crystal & system & theory & remark & result \\
\hline
reaction Rh(acac)2* + O* → Rh(acac)* + CH3C(O)2CHC(CH3)O* on Rh(211) & acac: acetylacetonate & optB88-vdW//rev-vdW-DF2 & this method puts whole depositions too far uphill & ΔrE for separately adsorbed species 0.51 eV \\
the gas-phase reaction HfCpCl3 + Si(OCH3)(OSiH3)3 → Hf(OSi(OSiH3)3)CpCl2 + CH3Cl & second reactant: a molecular model of a methoxy group; surface modeled: silica & transition-state theory with Eckart tunneling on PW6B95-D3(BJ)//ωB97X-D3(BJ) & not checked against measurements & log10 rate constant (cm3 molecule-1 s-1, 100 °C, high-P limit) -42.1; log10 rate constant (cm3 molecule-1 s-1, 200 °C, high-P limit) -37.0; log10 rate constant (cm3 molecule-1 s-1, 300 °C, high-P limit) -33.6; log10 rate constant (cm3 molecule-1 s-1, 400 °C, high-P limit) -31.1 \\